Simulation summary

Within PBEsol+D3(BJ), Cd$_4$SSe$_3$Te$_2$Zn$_2$ (space group Cm) (remark: doubtful: it includes the strain energy of another functional's geometry) is found to have a ΔE$_{mix}$ vs. P3m1 Cd$_2$ZnS$_2$Te and P3m1 Cd$_2$ZnSe$_2$Te of 6.317 meV atom⁻¹.